Calculated properties

According to SevenNet-l3i5 (machine-learned potential), TaNbO5 (Amm2, no. 38) (remark: doubtful: the cells may differ in a second way, such as a distortion that only some of them made, so their differences needn't come from the stated change) has an energy relative to the P2/m order of -1.151 meV/atom.
At the WC level, ordered MnS0.5Te0.5 (R-3m, no. 166) shows a calculated band gap of 0.00 eV.